Computed values

| formula | system | functional | remark | result |
|---|---|---|---|---|
| gaseous CF2BrCF2Br | name: 1,2-dibromotetrafluoroethane | PBE0-D3(BJ)//ωB97X-D3(BJ) | not checked against measurements | adiabatic electron affinity EA_ad 1.41 eV; anion vertical detachment energy 3.08 eV |
| gaseous MoH(CO) | name: carbonylhydridomolybdenum | CCSD(T)//ωB97X-D3(BJ) | not checked against measurements; a ground state's spin is unsure | adiabatic electron affinity EA_ad 1.07 eV; anion vertical detachment energy 1.38 eV |
| gaseous SeF5 | name: selenium pentafluoride | B2GP-PLYP-D3(BJ)//ωB97X-D3(BJ) | - | adiabatic electron affinity EA_ad 5.24 eV |
| gaseous CF3CF2CF | - | ωB97M-V//ωB97X-D3(BJ) | not checked against measurements | adiabatic electron affinity EA_ad 2.00 eV |
| gaseous ZnCl(OH2) | name: aquachlorozinc | ωB97M-V//ωB97X-D3(BJ) | not checked against measurements | adiabatic EA (anion relaxes to weakly associated fragments) 2.22 eV |
| gaseous SiHEt2 | name: diethylhydridosilicon | B2GP-PLYP-D3(BJ)//ωB97X-D3(BJ) | - | adiabatic electron affinity EA_ad 0.94 eV |
| gaseous HNSi | name: iminosilylene | B2GP-PLYP-D3(BJ)//ωB97X-D3(BJ) | more diffuse functions might bind the anion more; the ion is at best metastable | adiabatic electron affinity EA_ad -0.27 eV |
| gaseous TiCpF2 | name: (cyclopentadienyl)difluorotitanium | PBE0-D3(BJ)//ωB97X-D3(BJ) | not checked against measurements; a ground state's spin is unsure | adiabatic electron affinity EA_ad 0.57 eV; anion vertical detachment energy 0.97 eV |
| gaseous InCp | name: (cyclopentadienyl)indium | PBE0-D3(BJ)//ωB97X-D3(BJ) | not checked against measurements; more diffuse functions might bind the anion more; the ion is at best metastable | adiabatic electron affinity (rearranged anion) -0.11 eV; vertical detachment energy of the rearranged negative ion 0.19 eV |
| gaseous YMe(OH) | name: hydroxo(methyl)yttrium | ωB97M-V//ωB97X-D3(BJ) | not checked against measurements | adiabatic electron affinity EA_ad 0.83 eV |
| gaseous ClO2 | name: chlorine dioxide | B2GP-PLYP-D3(BJ)//ωB97X-D3(BJ) | - | adiabatic electron affinity EA_ad 2.03 eV |
| gaseous NHI | name: hydridoiodonitrogen | ωB97M-V//ωB97X-D3(BJ) | not checked against measurements; a ground state's spin is unsure | adiabatic EA (anion relaxes to weakly associated fragments) 1.65 eV |
| gaseous (CH3)2CHNHC(N(CH3)2)NC(CH3)2 | - | ωB97M-V//ωB97X-D3(BJ) | not checked against measurements | adiabatic electron affinity EA_ad 0.07 eV |
| gaseous Co(acac)2 | name: bis(acetylacetonato)cobalt | ωB97M-V//ωB97X-D3(BJ) | not checked against measurements; the double hybrid and the other functionals disagree; a ground state's spin is unsure | adiabatic electron affinity EA_ad 0.07 eV; anion vertical detachment energy 0.56 eV |
| gaseous Si(CH2Ph)F2 | name: (benzyl)difluorosilicon | ωB97M-V//ωB97X-D3(BJ) | not checked against measurements | adiabatic electron affinity EA_ad 2.04 eV |
| gaseous CH2 | name: methylene | PBE0-D3(BJ)//ωB97X-D3(BJ) | this method's mean absolute error is over its lab check's limit | adiabatic electron affinity EA_ad 0.54 eV |
| gaseous CF3SO3H | name: trifluoromethanesulfonic acid | B2GP-PLYP-D3(BJ)//ωB97X-D3(BJ) | not checked against measurements | adiabatic EA (anion relaxes to weakly associated fragments) 1.86 eV; VDE of the anion (dissociated into weakly bound fragments) 5.24 eV |
| gaseous HfF2(OH)2 | name: difluorodihydroxohafnium | r2SCAN-D4//ωB97X-D3(BJ) | not checked against measurements; the ion is at best metastable; a dipole-bound anion wouldn't show in this basis | adiabatic electron affinity EA_ad -0.19 eV |
| gaseous MgMe2 | name: dimethylmagnesium | CCSD(T)//ωB97X-D3(BJ) | not checked against measurements; the ion is at best metastable | adiabatic electron affinity EA_ad 0.06 eV; anion vertical detachment energy 0.44 eV |
| gaseous AlH2(NEt2) | name: (diethylamido)dihydridoaluminium | PBE0-D3(BJ)//ωB97X-D3(BJ) | not checked against measurements; the ion is at best metastable | adiabatic electron affinity EA_ad 0.09 eV; anion vertical detachment energy 0.69 eV |
| gaseous HfF4(CO) | name: carbonyltetrafluorohafnium | ωB97M-V//ωB97X-D3(BJ) | not checked against measurements | adiabatic electron affinity EA_ad 1.10 eV; anion vertical detachment energy 2.47 eV |
| gaseous MnCl(CO) | name: carbonylchloromanganese | PBE0-D3(BJ)//ωB97X-D3(BJ) | not checked against measurements; the ion may have a lower form | adiabatic electron affinity EA_ad 1.22 eV; anion vertical detachment energy 1.53 eV |
| gaseous CH3SiHOSiH(CH3)2 | - | ωB97M-V//ωB97X-D3(BJ) | not checked against measurements | adiabatic electron affinity EA_ad 1.25 eV |
| gaseous Nb(NtBu)F | name: (tert-butylimido)fluoroniobium | ωB97M-V//ωB97X-D3(BJ) | not checked against measurements; a ground state's spin is unsure | adiabatic electron affinity EA_ad 1.20 eV; anion vertical detachment energy 1.50 eV |
| gaseous W(N2) | name: (dinitrogen)tungsten | B2GP-PLYP-D3(BJ)//ωB97X-D3(BJ) | not checked against measurements; a ground state's spin is unsure | adiabatic electron affinity EA_ad 0.81 eV; anion vertical detachment energy 0.93 eV |
| gaseous GaMe2(NHMe) | name: dimethyl(methylamido)gallium | PBE0-D3(BJ)//ωB97X-D3(BJ) | not checked against measurements; the ion is at best metastable | adiabatic electron affinity EA_ad -0.25 eV; anion vertical detachment energy 0.52 eV |
| gaseous SiH2ClI | name: chloroiodosilane | B2GP-PLYP-D3(BJ)//ωB97X-D3(BJ) | not checked against measurements | adiabatic electron affinity EA_ad 0.73 eV; anion vertical detachment energy 2.46 eV |
| gaseous ZnH(SiMe3) | name: hydrido(trimethylsilyl)zinc | ωB97M-V//ωB97X-D3(BJ) | not checked against measurements; the ion is at best metastable | adiabatic electron affinity EA_ad -0.17 eV; anion vertical detachment energy 0.33 eV |
| gaseous SiCl3Br | name: bromotrichlorosilane | CCSD(T)//ωB97X-D3(BJ) | not checked against measurements | adiabatic electron affinity EA_ad 0.81 eV; anion vertical detachment energy 2.76 eV |
| gaseous C6H4I (SMILES Ic1[c]cccc1) | - | ωB97M-V//ωB97X-D3(BJ) | not checked against measurements | adiabatic electron affinity EA_ad 1.85 eV |
| gaseous Ni(CO)2(thf) | name: dicarbonyl(tetrahydrofuran)nickel | B2GP-PLYP-D3(BJ)//ωB97X-D3(BJ) | not checked against measurements; the double hybrid and the other functionals disagree; spin-contaminated | adiabatic EA (anion relaxes to weakly associated fragments) -2.15 eV; VDE of the anion (dissociated into weakly bound fragments) -0.90 eV |
| gaseous TiCl(OH)2 | name: chlorodihydroxotitanium | B2GP-PLYP-D3(BJ)//ωB97X-D3(BJ) | not checked against measurements; a ground state's spin is unsure | adiabatic electron affinity EA_ad 0.58 eV; anion vertical detachment energy 1.18 eV |